rev-vdW-DF2 run on Ni/Si-terminated NiSi(010) surface with an adsorbed CH layer (lattice constants b < a < c), 1.16 nm² cell (remark: not checked against measurements; the surface itself rearranges; lies above a mixture of thinner and denser layers in rev-vdW-DF2) finished: average formation energy per adsorbate at a coverage of 11.3 nm⁻², relative to gas-phase CH₄ and H₂ = 1.64 eV
RPBE//rev-vdW-DF2 run on O adlayer on the W(110) surface, 1.14 nm² cell (remark: the surface itself rearranges; lies above a mixture of thinner and denser layers in rev-vdW-DF2; may be far too high, as forms that rebuild the surface were set aside) finished: mean formation energy per adsorbate at 15.8 per nm², against O₂(g) = -3.18 eV
optB88-vdW//rev-vdW-DF2 run on Cp-covered Rh(211), 1.07 nm² cell (remark: not checked against measurements; a forced packing, past saturation) finished: average formation energy per adsorbate at a coverage of 4.7 nm⁻², relative to gas-phase CH₄ and H₂ = 4.99 eV
optB88-vdW//rev-vdW-DF2 run on CHC adsorbed on Al/Sc-terminated Al₃Sc(111), 1.16 nm² cell (remark: not checked against measurements; the surface itself rearranges) finished: average formation energy per adsorbate at a coverage of 6.9 nm⁻², relative to gas-phase CH₄ and H₂ = 2.87 eV
RPBE//rev-vdW-DF2 run on CH-covered Si/Ti-terminated C54-TiSi₂(131) (a < b < c setting), 1.11 nm² cell (remark: not checked against measurements) finished: average formation energy per adsorbate at a coverage of 0.9 nm⁻², relative to gas-phase CH₄ and H₂ = 1.21 eV, average formation energy per adsorbate at a coverage of 3.6 nm⁻², relative to gas-phase CH₄ and H₂ = 1.25 eV, average formation energy per adsorbate at a coverage of 5.4 nm⁻², relative to gas-phase CH₄ and H₂ = 1.30 eV, average formation energy per adsorbate at a coverage of 7.2 nm⁻², relative to gas-phase CH₄ and H₂ = 1.38 eV, average formation energy per adsorbate at a coverage of 9.0 nm⁻², relative to gas-phase CH₄ and H₂ = 1.50 eV
optB88-vdW//rev-vdW-DF2 run on an adlayer of atomic P on Ni-terminated δ-Ni2Si(100) (axes b < a < c), 1.05 nm² cell (remark: not checked against measurements; at best metastable in rev-vdW-DF2) finished: average formation energy per adsorbate at a coverage of 17.2 nm⁻², relative to gas-phase PH₃ and H₂ = -0.35 eV
optB88-vdW//rev-vdW-DF2 run on adlayer of IrCp on Ir(111), 1.03 nm² cell (remark: not checked against measurements) finished: integral formation energy per adsorbate at 1.0 nm⁻², Ir(s)/CH₄(g)/H₂(g) references = 4.88 eV, integral formation energy per adsorbate at 1.9 nm⁻², Ir(s)/CH₄(g)/H₂(g) references = 5.05 eV, integral formation energy per adsorbate at 2.9 nm⁻², Ir(s)/CH₄(g)/H₂(g) references = 5.11 eV, integral formation energy per adsorbate at 3.9 nm⁻², Ir(s)/CH₄(g)/H₂(g) references = 5.25 eV
r²SCAN+rVV10//rev-vdW-DF2 run on an adlayer of SiH on Si-terminated CoSi2(111), 1.12 nm² cell (remark: not checked against measurements) finished: average formation energy per adsorbate at a coverage of 0.9 nm⁻², relative to gas-phase SiH₄ and H₂ = -1.00 eV, average formation energy per adsorbate at a coverage of 2.7 nm⁻², relative to gas-phase SiH₄ and H₂ = -1.03 eV, average formation energy per adsorbate at a coverage of 5.4 nm⁻², relative to gas-phase SiH₄ and H₂ = -0.84 eV, average formation energy per adsorbate at a coverage of 8.1 nm⁻², relative to gas-phase SiH₄ and H₂ = -0.86 eV, average formation energy per adsorbate at a coverage of 9.0 nm⁻², relative to gas-phase SiH₄ and H₂ = -0.76 eV, average formation energy per adsorbate at a coverage of 9.9 nm⁻², relative to gas-phase SiH₄ and H₂ = -0.66 eV